Calculated properties

hexagonal TaCuB4 (tantalum copper boride) (P6/mmm) was studied in r2SCAN, where its volume equals 9.1 Å³/atom.